{"compound": "orthorhombic Sn2CuBa", "space_group": "Cmcm", "method": "HSE06", "enthalpy of formation [eV per atom]": -0.49}
{"compound": "tetragonal Co2MoCrTi4", "space_group": "P4/mmm", "method": "HSE06", "DOS within ~0.2 eV of E_F [states/eV per atom]": 0.444, "spin polarization ratio near the Fermi energy [%]": 5.83, "largest single-site spin moment (m_max) [μ_B]": 3.235}
{"compound": "triclinic CoCdMgAs2O8", "space_group": "P1", "system": "(001) plane strained biaxially by +1.6%, remaining dimensions unchanged", "method": "r2SCANh", "calculated bandgap [eV]": 2.67}
{"compound": "monoclinic Cu7Li3", "space_group": "C2/m", "method": "r²SCAN", "theoretical density [g/cm3]": 6.586, "mean nearest-neighbour (NN) spacing [Å]": 2.511, "a-axis length [Å]": 12.94, "unit-cell edge length b [Å]": 3.616, "lattice constant c [Å]": 5.084, "angle between the a and c axes of the conventional cell [°]": 99.07}
{"compound": "orthorhombic Cd2HgSSe2", "space_group": "Imm2", "method": "BEEF-vdW", "remark": "doubtful: the gap is so narrow that the bands may be crossed or inverted", "calculated bandgap [eV]": 0.11}
{"compound": "wurtzite CdSe", "space_group": "P63mc", "system": "[11-20], [0001] shear strain component = +4.5%", "method": "GAM", "electron band mass [m₀]": 0.06, "experiment": "unstrained CdSe (P63mc): electron mass = 0.13 m_e (at Γ)"}
{"compound": "orthorhombic SnAg3Sr4", "space_group": "Pmm2", "method": "LDA", "DOS within ~0.2 eV of E_F [states/eV per atom]": 0.683}
{"compound": "tetragonal NiCo4RhPt2", "space_group": "P4/mmm", "method": "LDA (VWN)", "net magnetic moment μ [μ_B/atom]": 1.11}
{"compound": "Hf3IrPdIn3", "space_group": "P-6", "system": "+2% biaxial strain in the (11-20) plane", "method": "BEEF-vdW", "DOS within ~0.2 eV of E_F [states/eV per atom]": 0.407}
{"compound": "tetragonal Sc2BC2", "space_group": "I4/mmm", "system": "+1.5% (001) biaxial strain", "method": "MACE-MPA-0 (machine-learned potential)", "V/N [Å3/atom]": 12.0}
{"compound": "monoclinic SbS2", "space_group": "C2/m", "system": "(001) plane strained biaxially by +3%, remaining dimensions unchanged", "method": "GW (G0W0 from r2SCAN)", "calculated minimum direct band gap [eV]": 1.876}
{"compound": "tetragonal Bi4Pt4Ti3", "space_group": "I-42m", "system": "+2% (100) biaxial strain", "method": "SCAN0", "calculated minimum direct band gap [eV]": 2.195}
{"compound": "cubic RuPu", "space_group": "Pm-3m", "system": "+0.8% [110] uniaxial strain", "method": "PET-OMat-S (machine-learned potential)", "remark": "without LO-TO splitting", "highest optical phonon frequency at Γ [cm^-1]": 118}
{"compound": "tetragonal GeS2", "space_group": "I-42d", "system": "-1.5% [001] uniaxial strain", "method": "HSE06+BSE", "binding energy E_b of the lowest-energy direct exciton [eV]": 0.587, "energy of the first bright exciton [eV]": 3.353, "refractive index at 589 nm including excitonic effects": 2.555, "experiment": "unstrained GeS2 (amorphous): refractive index = 2.2 (at 589 nm)"}
{"compound": "hexagonal TiHfP", "space_group": "P-62m", "system": "+1% [11-20] uniaxial strain", "method": "PBEsol+SOC", "DOS within ~0.2 eV of E_F [states/eV per atom]": 0.915}
{"compound": "tetragonal VHfSb", "space_group": "I4/mmm", "method": "MS0", "DOS within ~0.2 eV of E_F [states/eV per atom]": 0.504}